When the reaction C5H15N2Si* → CH3* + C4H12N2Si* at a full inhibitor layer of tris(dimethylamino)(methyl)silane (bound by SiMe(NMe2)3 → SiC5H15N2* + C2H6N*; 1.3 per nm²) on bare W(110) (1.48 nm² cell) is calculated with transition-state theory on rev-vdW-DF2//r²SCAN+rVV10 (remark: r2SCAN+rVV10 missed its lab check on layers' densities and losses; a higher saddle may lie on the way; with estimated vibrations), the Arrhenius activation energy E_a,f of the forward step, T = 250 °C is 1.10 eV, the 250 °C rate constant in the forward direction, as log10(k/s⁻¹) is 2.3 and the log10 of the forward rate per site in s⁻¹ at 250 °C, ignoring the reverse reaction is 2.3.